pristine NiAl (110) facet, N atom (in a molecule with no bond to the surface; bonded to 2 C and Ta; N-C 1.44 to 1.45 Å, N-Ta 2.04 Å; one of 4 alike) of intact adsorbed Ta(NMe2)5, surface coverage 1.08 nm⁻² / RPBE ΔSCF on r²SCAN+rVV10 geometries (remark: not checked against measurements; the hole is probably overscreened in this small cell) / core-level N 1s binding-energy shift (relative to N bonded to 2 C and Ta in gaseous Ta(NMe2)5, a mean over 4 such atoms, after adding the adsorbate-free surface's work function) -0.47 eV
Si(100)-(2×1) with two F atoms per dimer, one at each end, N atom (in C2H6N; bonded to 2 C, and to Si of the surface) of reacted Ta(NMe2)5 (split into C8H24FN4Ta (with F from the slab, with no bond to the surface) and C2H6N (on Si)), surface coverage 0.85 nm⁻² / r²SCAN ΔSCF on r²SCAN+rVV10 geometries (remark: not checked against measurements; other products may be lower) / N 1s BE shift, ref. N bonded to 2 C and Ta in gaseous Ta(NMe2)5, averaged over 5 such atoms 1.14 eV / ground-state (initial-state) contribution to the N 1s binding-energy shift relative to N bonded to 2 C and Ta in gaseous Ta(NMe2)5, averaged over 5 such atoms 2.31 eV / final-state component of the N 1s XPS shift relative to N with 2 C and Ta neighbors in gaseous pentakis(dimethylamido)tantalum, a mean over 5 such atoms -1.17 eV
wurtzite aluminium nitride, titanium-zinc pair (Ti_Al–Zn_Al), charge 0, atom: N with 1 Ti at 1.87 Å, 2 Al at 1.88 Å and 1 Zn at 2.07 Å, 1.9 Å from the defect / r²SCAN ΔSCF (remark: such values missed their lab check) / N 1s binding energy shift with respect to the pristine bulk -0.04 eV / N 1s initial-state CLS vs. defect-free bulk 0.41 eV / final-state contribution to the N 1s core-level shift relative to the perfect crystal -0.45 eV
uncovered (111) face of copper, N atom (bonded to 2 C and As; one of 2 alike) of intact adsorbed As(NMe2)3, surface coverage 1.14 nm⁻² / RPBE ΔSCF on r²SCAN+rVV10 geometries (remark: not checked against measurements; the hole is probably overscreened in this small cell) / core-level N 1s binding-energy shift (relative to N bonded to 2 C and As in gaseous As(NMe2)3, after adding the adsorbate-free surface's work function) -0.07 eV
SiO2 on Si3N4, N atom (bonded to 3 Si at 1.66 to 1.84 Å; 2.8 Å from the defect's centre; 0.9 Å into the amorphous Si3N4 from the interface) at an O vacancy (charge -2; 0.4 Å into the amorphous SiO2 from the interface) in a stack / HSE06 ΔSCF (remark: atoms' shifts narrowly missed their lab check; one small model of the interface; the carrier is trapped on other atoms nearby) / ΔE_B(N 1s) referenced to the average line position inside the a-Si3N4 layer without the defect -2.08 eV
Si3N4/GaN (polar faces), N atom (bonded to 2 Si at 1.73 to 1.74 Å and 1 Ga at 1.88 Å; 0.0 Å from the defect's centre; 1.1 Å into the amorphous Si3N4 from the interface at the Ga face (0001) of GaN) at an N dangling bond (backed by two Si and one Ga) (charge -1; 1.1 Å into the amorphous Si3N4 from the interface at the Ga face (0001) of GaN) in a stack / r²SCAN ΔSCF on HSE06 geometries (remark: atoms' shifts narrowly missed their lab check; one small model of the interface; includes this model's interface dipole) / N 1s binding energy shift referenced to the average in the interior of defect-free GaN -1.45 eV
TiN(111)–orthorhombic Hf0.5Zr0.5O2–TiN(111) sandwich structure with its oxygen content raised by 5.6 atoms/nm², N atom (bonded to 3 Ti at 2.07 to 2.24 Å and 2 Hf at 2.09 to 2.23 Å; 0.0 Å from the defect's centre; 1.5 Å outside the electrode's outer plane that the polarization points towards) at an O vacancy (1.5 Å outside the electrode's outer plane that the polarization points towards) in a stack / LAK ΔSCF on r²SCAN geometries (remark: atoms' shifts narrowly missed their lab check; one small model of the interface; the oxide has a head-to-head domain wall; includes a wider rearrangement of the stack; atoms move off their sites) / N 1s BE shift vs. the same atom without the defect -0.36 eV
Al2SiO5 film on the GaN(0001) substrate, N atom (bonded to 3 Ga at 1.90 to 1.92 Å and 1 Al at 2.06 Å; 3.3 Å from the defect's centre; 1.0 Å into the GaN from the interface at the N face (000-1) of GaN) at an N dangling bond (backed by three Ga) with S in place of the N (charge 0; 0.6 Å into the GaN from the interface at the N face (000-1) of GaN) in a stack / r²SCAN ΔSCF on HSE06 geometries (remark: atoms' shifts narrowly missed their lab check; one small model of the interface) / N 1s BE shift vs. the same atom without the defect -0.05 eV
amorphous InGaZnO4 with 6.9 OH per nm², N atom (in C4H12N2Sn; bonded to 2 C and Sn; one of 2 alike) of the adsorbed product of the step O-H* + O-Sn(NMe2)3* → (O)2Sn(NMe2)2* + HNMe2 (earlier: Sn(NMe2)4 binds at O-H and loses NMe2 as HNMe2), coverage 0.86 per nm² / HSE06 ΔSCF on r²SCAN+rVV10 geometries (remark: not checked against measurements; one small patch, and a learned potential made the glass; the surface is metastable, as it has a lower form; the product may have lower forms) / shift in N 1s binding energy from that of N bonded to 2 C and Sn in tetrakis(dimethylamido)tin(IV) vapour -0.98 eV
cubic yttrium sesquioxide, aluminum-nitrogen pair (Al_Y–N_O), charge -1, on the Y site with 6 O at 2.25 to 2.33 Å, atom: N with 1 Al at 1.91 Å and 3 Y at 2.32 to 2.38 Å, part of the defect / PBEsol ΔSCF on r²SCAN geometries (remark: such values missed their lab check) / N 1s core-level binding energy shift relative to substitutional N on the O site in charge state -1 0.29 eV
uncovered (111) face of platinum, N atom (in H3N2; bonded to 2 H and N, and to Pt of the surface) of the adsorbed product of the step N2H4 → NHNH2* + H* (N2H4 dissociates at a bond to H), surface coverage 0.94 nm⁻² / RPBE ΔSCF on r²SCAN+rVV10 geometries (remark: not checked against measurements; the program warned about the relaxation's electronic state; the product may have lower forms) / E_B(N 1s) + Φ(adsorbate-free surface) − E_B(N 1s, N bonded to 2 H and N in N2H4 gas) 0.27 eV
α-cristobalite SiO2(101) surface with 4.9 single silanol groups per nm², N atom (in C4H11N2Sb; bonded to 2 C and Sb; accepting an H bond from O) of the adsorbed product of the step O-Sb(NMe2)2* + H → O-Sb(NMe2)(NMeCH2)* + H2 (earlier: Sb(NMe2)3 binds at O-H and loses NMe2 as HNMe2), surface coverage 0.61 nm⁻² / PBEsol ΔSCF on r²SCAN+rVV10 geometries (remark: not checked against measurements; the product may have lower forms; less sure, as electrons probably drifted into a level that the hole pulls down) / core-level N 1s binding-energy shift (relative to N bonded to 2 C and Sb in gaseous Sb(NMe2)3) 0.81 eV
hydroxylated monoclinic ZrO2(-111), with 4.5 bridging OH per nm², N atom (bonded to H and 2 C, and to Zr of the surface) of intact adsorbed HNMe2, coverage 0.75 per nm² / r²SCAN ΔSCF on r²SCAN+rVV10 geometries (remark: not checked against measurements) / ΔE_B(N 1s) vs. gas-phase HNMe2 N bonded to H and 2 C -0.25 eV / initial-state part of the N 1s shift (relative to N bonded to H and 2 C in gaseous HNMe2) 1.40 eV / final-state (screening) part of the N 1s shift (relative to N bonded to H and 2 C in gaseous HNMe2) -1.65 eV
bare Pnma-NiSi(010) (shortest cell edge along b), N atom (bonded to 2 C and Ta; N-C 1.45 to 1.46 Å, N-Ta 2.05 Å) of intact adsorbed Ta(NMe2)5, surface coverage 0.44 nm⁻² / r²SCAN ΔSCF on r²SCAN+rVV10 geometries (remark: not checked against measurements; the thin slab distorts; the surface is metastable, as it has a lower form; at best metastable, as a reacted form is lower; a charge-transfer final state, so the main line may lie higher) / core-level N 1s binding-energy shift (relative to N bonded to 2 C and Ta in gaseous Ta(NMe2)5, a mean over 5 such atoms, after adding the adsorbate-free surface's work function) 0.66 eV / final-state (screening) part of the N 1s shift (relative to N bonded to 2 C and Ta in gaseous Ta(NMe2)5, a mean over 5 such atoms, after adding the adsorbate-free surface's work function) -1.72 eV
hydroxylated α-Al2O3(0001), with 5.1 terminal OH and 5.1 bridging OH per nm², N atom (in NH4, which has no bond to the surface; bonded to 4 H; donating 5 H bonds to O) of reacted NH3 (turned into NH4 (with H from the slab, with no bond to the surface)), coverage 0.73 per nm² / PBEsol ΔSCF on r²SCAN+rVV10 geometries (remark: not checked against measurements; other products may be lower) / E_B(N 1s) − E_B(N 1s of N bonded to 3 H in gas-phase NH3) 1.25 eV
bare cubic TaN(100), distorted, N atom (bonded to 2 C and Hf) of intact adsorbed Hf(NEtMe)4, coverage 0.65 per nm² / PBEsol ΔSCF on r²SCAN+rVV10 geometries (remark: not checked against measurements; the thin slab distorts; the surface is metastable, as it has a lower form; the slab is probably too thin, so it may be 0.4 eV off; the hole is probably overscreened in this small cell; a charge-transfer final state, so the main line may lie higher) / core-level N 1s binding-energy shift (relative to N bonded to 2 C and Hf in gaseous Hf(NEtMe)4, after adding the adsorbate-free surface's work function) -0.31 eV
hexagonal boron nitride, boron-oxygen pair (B_N–O_N), at the measured lattice, charge -1, atom: N with 3 B at 1.42 to 1.53 Å, 2.8 Å from the defect / r²SCAN ΔSCF (remark: such values missed their lab check) / N 1s binding energy shift with respect to the pristine bulk -1.83 eV / N 1s initial-state CLS vs. defect-free bulk -1.65 eV / final-state contribution to the N 1s core-level shift relative to the perfect crystal -0.18 eV
SiO2 on the polar faces of GaN, N atom (bonded to 1 Si at 1.77 Å and 3 Ga at 1.94 to 2.00 Å; bonded to the added Si; 1.5 Å into the GaN from the interface at the Ga face (0001) of GaN) at a Ga dangling bond (backed by three N) with Si in place of the Ga (charge +1; spin moment 1 μB; 0.8 Å into the GaN from the interface at the Ga face (0001) of GaN) in a stack / PBEsol ΔSCF on HSE06 geometries (remark: atoms' shifts narrowly missed their lab check; one small model of the interface; the mean of any spin-split line) / N 1s binding energy shift referenced to the average in the interior of defect-free GaN 0.60 eV
pristine TiN (100) facet, N atom (bonded to H, and to Ti of the surface) of intact adsorbed NH, surface coverage 0.86 nm⁻² / PBEsol ΔSCF on r²SCAN+rVV10 geometries (remark: not checked against measurements; a bond of the surface opens) / shift in N 1s core ionisation energy (binding energy plus adsorbate-free surface work function) relative to nitrogen attached to 3 H in NH3 gas -6.57 eV
C (carbon) (Fd-3m, #227), nitrogen-tin pair (N_C–Sn_C), charge +1, atom: N with 3 C at 1.51 Å and 1 Sn at 1.91 Å, part of the defect / r²SCAN ΔSCF (remark: such values missed their lab check; one k-point can split like atoms by about 0.3 eV) / N 1s core-level binding energy shift relative to substitutional N on the C site in charge state +1 -1.37 eV / initial-state component of the N 1s XPS chemical shift, referenced to nitrogen substituting for carbon in the +1 charge state -1.60 eV / final-state screening term in ΔE_B(N 1s) relative to N_C(q = +1) 0.23 eV
pseudomorphic Al0.25Ga0.75N/GaN(0001), N atom (bonded to 4 Ga at 1.86 to 2.01 Å; 3.2 Å from the defect's centre; 4.2 Å into the GaN from the interface at the Ga face (0001) of GaN) at an N vacancy (charge +3; 4.2 Å into the GaN from the interface at the Ga face (0001) of GaN) in a stack / HSE06 ΔSCF (remark: atoms' shifts narrowly missed their lab check; one small model of the interface; the alloy is an ordered stand-in) / N 1s BE shift vs. the same atom without the defect 1.29 eV
uncovered (0001) face of cobalt, N atom (bonded to C and N, and to Co of the surface) of intact adsorbed 1,2,4-triazole, surface coverage 1.19 nm⁻² / RPBE ΔSCF on r²SCAN+rVV10 geometries (remark: not checked against measurements) / core-level N 1s binding-energy shift (relative to N bonded to C and N in gaseous triazole, after adding the adsorbate-free surface's work function) -0.79 eV
hydroxyl-covered monoclinic HfO2(-111) with OH densities of 2.3 nm⁻² (terminal) and 2.3 nm⁻² (bridging), N atom (bonded to 2 C and Si, and to Hf of the surface) of intact adsorbed SiH3(NMe2), surface coverage 0.76 nm⁻² / PBEsol ΔSCF on r²SCAN+rVV10 geometries (remark: not checked against measurements) / core-level N 1s binding-energy shift (relative to N bonded to 2 C and Si in gaseous SiH3(NMe2)) -1.07 eV
Si3N4/Al0.25Ga0.75N (polar faces), N atom (bonded to 2 Si at 1.74 to 1.75 Å and 1 Al at 1.90 Å; 0.0 Å from the defect's centre; 1.1 Å into the amorphous Si3N4 from the interface at the metal face (0001) of Al0.25Ga0.75N) at an N dangling bond (backed by two Si and one Al) (charge -1; 1.1 Å into the amorphous Si3N4 from the interface at the metal face (0001) of Al0.25Ga0.75N) in a stack / r²SCAN ΔSCF on HSE06 geometries (remark: atoms' shifts narrowly missed their lab check; one small model of the interface; includes this model's interface dipole) / N 1s binding energy shift referenced to the average in the interior of defect-free Al0.25Ga0.75N -1.06 eV